DFT results

Crystal & Space group & Case & Functional & Remark & Result \\
\hline
4H-SiC & P63mc & Ag on Si's site, 4H polytype, hexagonal (h) Si site, charge -1, 2 unpaired electrons, no free-carrier scattering, averaged over directions & PBEsol (partly with r²SCAN force constants) + T-matrix and Boltzmann transport & the same calculation in r2SCAN missed its lab check on dopants that give free carriers; the defect's scattering is probably a little low; leaves out scattering by the defect's spin or reorientation; may not be converged in the phonon mesh; rough, as its electronic state depends on the k-points; the force constants are rough; sensitive to a small gap between the defect's levels & defect concentration at which κ$_{latt}$(300 K) is 10% below its defect-free value 9.1e+17 cm^-3; defect concentration at which κ$_{latt}$(300 K) is 50% below its defect-free value 2e+19 cm^-3 \\
rutile GeO$_2$ & P4$_2$/mnm & Ga dopant on a Ge site next to an As dopant on a Ge site, global-minimum configuration found for each charge state & DFT (r2SCAN) & not checked against measurements & relaxation volume ΔV$_{rel}$ of the 0 charge state 1.5 Å3; rate of change of formation energy with (001) in-plane biaxial tensile strain at charge 0 -28 meV/%; ∂E$_{form}$/∂ε for [100] uniaxial loading with free lateral relaxation, tensile strain positive, charge 0 -7 meV/% \\
MoO$_2$Br$_2$(ads) on Mo$_3$Si(110) with Si termination and a precoverage of 8.9 Si/nm² & - & 1.35 nm² of surface per periodic cell & optB88-vdW//rev-vdW-DF2 & the same calculation in rev-vdW-DF2 missed its lab check on clean surfaces; it may split as it lands & coverage-induced change in adsorption energy from the clean surface (positive if weaker) 0.61 eV \\
bare (111)-oriented rhodium surface & - & O atom (bonded to Mo) of intact adsorbed MoOCl4, surface concentration Γ = 1.01 nm⁻² & r²SCAN on r²SCAN+rVV10 geometries & at best metastable, as a reacted form is lower & Q$_{Bader}$ of O (ground state) -0.72 e \\
cubic CdTe & - & P dopant on a Te site next to a Cl dopant on a Te site, charge 0, Cs symmetry, local vibrational mode: the 2nd highest of 4 & HSE06 at r²SCAN's lattice & - & harmonic wavenumber for a supercell of 64 lattice sites with single-k-point sampling 310 cm^-1 \\
amorphous In-Ga-O with In:Ga = 2:1 & - & In atom (bonded to 6 O; to 5 O without the defect; 2.47 Å from the defect) at interstitial H (charge +1; as a hydroxyl; nearest metals In at 2.5 Å, In at 2.6 Å, In at 2.7 Å, In at 2.7 Å and Ga at 3.2 Å) & HSE06 on r²SCAN geometries & such values missed their lab check, which had only other elements; a learned potential made the glass & C_Q (e²qQ/h) of ¹¹⁵In 268 MHz \\
reaction CN* → C* + N* on Al-terminated D023-ZrAl3(110) & - & - & rev-vdW-DF2 & not checked against measurements & surface reaction energy ΔE, each adsorbate in its own cell -0.53 eV \\
cyclo[CH(SiCl$_2$)CHCHCHCH]* dissociation to cyclo[CH(SiCl)CHCHCHCH]* + Cl* over the Sc/Si-terminated (010) surface of ScSi (indexed with c < a < b) & - & - & harmonic transition-state theory on optB88-vdW//rev-vdW-DF2 & the same calculation in rev-vdW-DF2 missed its lab check on barriers; the saddle is mainly another motion than the bond's breaking; further bonds break past the saddle & 300 °C reverse rate constant per site at unit coverages, log10(k/s⁻¹) 5.5 \\
F-modified H-Si(110) (originally one H on each top Si, 7.2 F/nm² in place of H) & - & recoil ejection of SiF from the surface, outward momentum normal to the surface imparted to the entire SiF moiety, attached via 3 Si–Si bonds with its Si lying 1.33 Å beneath the topmost atom, 1.25 nm² simulation cell, 0 K & RPBE on r²SCAN geometries & the same calculation in r2SCAN missed its lab check on differences between elements' cohesive energies & energy to remove a neutral SiF fragment to infinity without any relaxation 5.64 eV \\
O vacancy with added NH near the a-Al$_2$O$_3$/a-InGaZnO$_4$ interface & - & 6.4 Å from interface 1 on the amorphous InGaZnO$_4$ side & hybrid DFT (HSE06) & one site in one model; a metastable level; the passivant doesn't stay bonded at the defect; includes a wider rearrangement of the stack; an unsure charge correction; its depth differs with its charge; this method missed its lab check & +5/+4 trap level above the valence band edge of amorphous InGaZnO$_4$ 1.11 eV \\
amorphous In-Ga oxide (In:Ga = 1:2) & - & In atom (bonded to 6 O at 2.10 to 2.48 Å), defect-free, quenched sample 7 & LAK on r²SCAN geometries & such values missed their lab check, which had only other elements; a learned potential made the glass & C_Q (e²qQ/h) of ¹¹⁵In 337 MHz \\
Ru(0001), with a quarter layer of O in hcp hollows (2×2) & - & intact adsorbed Hf(NEt2)4, coverage 0.57 per nm² & r²SCAN on r²SCAN+rVV10 geometries & - & surface work function in the presence of the adsorbate 4.12 eV \\
Al,F-codoped monoclinic Hf$_{0.5}$Zr$_{0.5}$O$_2$ (P21/c) with Al on 6.25% of cation sites and F on 3.12% of anion sites & - & relaxed lattice parameters and positions (zero stress), one Hf$_{15}$Zr$_{15}$Al$_2$O$_{62}$F$_2$ SQS, no configurational averaging & hybrid DFT (HSE06) & not checked against measurements & average high-frequency dielectric constant ε$_∞$ 4.26 \\
third saddle point along the H$_3$PO$_4$-promoted aqueous hydrolysis of the Si-O bond of SiF$_3$-OSi(OSiH$_3$)$_3$ (cluster model for SiO$_2$) & - & 3 further explicit waters, etchant at 1 mol/L, associative path; at this point: 2 H transfers & ωB97M-V/SMD//B3LYP-D4 & - & Si–O(leaving group) Wiberg bond index 0.45; intrinsic atomic orbital (IAO) charge on the Si center 2.02 e; leaving-oxygen IAO charge -0.91 e \\
HCOO/Ir(100) & - & 1.19 nm² of surface per periodic cell & optB88-vdW//rev-vdW-DF2 & a forced packing, past saturation & average formation energy per adsorbate at a coverage of 10.9 nm⁻², relative to gas-phase H$_2$O, CH$_4$ and H$_2$ 1.99 eV \\
cubic Cu & Fm$\bar{3}$m & unsupported (111) film with a thickness of 0.62 nm, made, slab of 3 atomic layers, ordered O adlayer (9 atoms/nm²) on the top surface, 300 K, transport along [1$\bar{2}$1] & RPBE on rescaled r²SCAN geometries & not checked against measurements; functionals differ widely on its moments & conductivity relative to bulk at the same constant relaxation time 0.364 \\
aqueous cleavage of the Si-C bond of SiF3-CH2SiH3 (a cluster model of SiC or SiCO) by OH⁻ with N(CH3)4⁺ & - & 3 extra explicit H2O, [preassociated etchant] = 1 M, associative mechanism & PBE0-D3(BJ)/SMD//B3LYP-D4 & this method missed its lab check; the change with temperature is unreliable & log10 of the per-bond transition state theory rate in s⁻¹ at 80 °C with 1 M preformed etchant complex -7.3 \\
Mg_3/RuO$_2$(110) (clean surface) & - & adsorbed without reacting with the surface & DFT (PBEsol) & the same calculation in r2SCAN+rVV10 missed its lab check; rests on an intact structure that is metastable against reacting with the surface; the slab's magnetism may be an artefact & energy change on going from the flat-lying to the heaped or upright form 2.33 eV \\
Si/Ti-terminated Ti$_5$Si$_3$(0001) with one outermost Si atom replaced by Ni & - & - & rev-vdW-DF2 & this method missed its lab check on pure metals & energy change on replacing one Si with Ni (solid Si and ferromagnetic solid Ni reservoirs) 1.41 eV; segregation energy ΔE$_{seg}$ referenced to a like site 5.1 Å beneath the surface (negative values favour this site) -0.19 eV \\
first transition state in the aqueous cleavage of the Ge-F bond of Ge(OH)3-F by HF with H3O⁺ & - & 3 further explicit waters, etchant at 1 mol/L, its parts already together, associative path; at this point: Ge-F forms and H transfer & B3LYP-D4/C-PCM & - & Ge–F(leaving group) distance 1.767 angstrom; absolute value of the imaginary frequency 47 cm^-1; r(Ge–F, forming) 2.603 angstrom; attack angle relative to the bond to the leaving group 173 ° \\
amorphous In-Ga-Zn oxide (In:Ga:Zn = 1:3:6) & - & Ga atom (bonded to 4 O; to 5 O without the defect; 2.22 Å from the defect) at an O vacancy (charge 0; the missing O was bonded to 1 Ga and 3 Zn; nearest metals Zn at 1.5 Å, Ga at 2.2 Å, Zn at 2.4 Å, Zn at 2.6 Å and Ga at 3.1 Å) & HSE06 on r²SCAN geometries & such values missed their lab check; a learned potential made the glass; it may ionize in a larger cell & ⁷¹Ga QCC (C_Q) 17.9 MHz \\
amorphous SiO$_2$ with a surface OH concentration of 4.1 × 10¹⁴ cm⁻² & - & etch step (*O)Si(OH)3 + H2O(g) + H2O(g) → *OH + H2O(g) + Si(OH)4(g) (H2O breaking the last Si-O back bond, with a second H2O as the proton's relay; once the site has reacted with 2 H2O), Si center with Si-O distances of 1.62, 1.63, 1.63 and 1.63 Å before reaction, 1.63 Å bond cleaved, 1.45 nm² simulation cell & transition-state theory on rev-vdW-DF2//r²SCAN+rVV10 & r2SCAN+rVV10 missed its lab check on barriers; one patch of a glass that a learned potential made; one site of one small amorphous model; the products lie above the transition state; the saddle may be that of another motion; the surface is metastable, as it has a lower form & log10(k/s⁻¹) for barrier crossing from the adsorbed state at 25 °C -17.3; log10(k/s⁻¹) for barrier crossing from the adsorbed state at 250 °C -5.0; log10(k/s⁻¹) for barrier crossing from the adsorbed state at 600 °C 1.4 \\
H$_2$O$_2$-mediated Ti–O bond scission in the TiO$_2$ model cluster Ti(OH)F$_2$-OTi(OH)$_3$ in water without cleavage of the etchant's O–O bond & - & explicit solvation by 3 further H2O, 1 mol dm⁻³ etchant, mechanism in which the metal first coordinates the new ligand & ωB97M-V/C-PCM//B3LYP-D4 & this method missed its lab check; the metal has fewer neighbors than in many solids, so may react far more easily than its film; the metal may hold too few waters; ωB97M-V's barriers on metals are below measured ones; forms with a further bridge, which can be much lower, were left out & Gibbs free energy barrier at 25 °C (largest rise from the reactants or any preceding minimum) 41.9 kJ/mol; log10 of the per-bond transition state theory rate in s⁻¹ at 25 °C in 1 M etchant 5.5 \\
gas-phase dissociative ionization e⁻ + InMe2(NMe2) → InMe2 + NMe2⁺ (rearranged) + 2 e⁻ & - & - & PBE0-D3(BJ)//ωB97X-D3(BJ) & not checked against measurements & thermodynamic threshold (T = 0 K) 8.42 eV \\